Sn3Ge4SeTe6 [Cm]
functional: HSE06
computed widest gap near the Fermi level: 0.311 eV
computed gap between filled and empty levels: 0.311 eV

V2Ti2O7 [P-1]
functional: MACE-MPA-0 (machine-learned potential)
lowest optical phonon at the zone centre (negative if imaginary): 80.09 cm⁻¹